Computed values

When tetragonal BaNi2As2 is calculated with DFT (PBE), the ρ_calc is 6.597 g cm⁻³, the average nearest-neighbor distance is 2.582 Å, the length of lattice vector a is 4.139 Å, the c-axis lattice parameter is 11.89 Å and the mean distance between the barium site and the 16 closest atoms is 3.536 Å. Measurements on it find a = 4.136, c = 11.66 Å (ThCr2Si2 type, single crystal, 200 K, single-crystal neutron diffraction).